DFT results

With DFT (r2SCAN), we obtain for orthorhombic ZrCrAs (Pnma) a net magnetic moment of 0.00 μB/atom.
With r2SCAN+U, we obtain for iron(II) orthosilicate spinel a net magnetic moment of 0.00 μB/atom.
With DFT (r2SCAN), we obtain for rhombohedral HfVZn2 (R3m) a net magnetic moment of 0.00 μB/atom.
Calculations on Cu2CdGeTe3Se (Cm) with HSE06+D3 yield a net magnetic moment of 0.00 μB/atom.
With DFT (r2SCAN), we obtain for Al2MoO6 (R3) a net magnetic moment of 0.00 μB/atom.
With r2SCAN+rVV10, we obtain for monoclinic CuMnOSe (P2_1/c) a net magnetic moment of 0.00 μB/atom.
Calculations on TaSn (R-3m) with DFT (r2SCAN) yield a net magnetic moment of 0.00 μB/atom.
With DFT (r2SCAN), we obtain for tetragonal ThVO4 (I4_1/amd) a net magnetic moment of 0.00 μB/atom.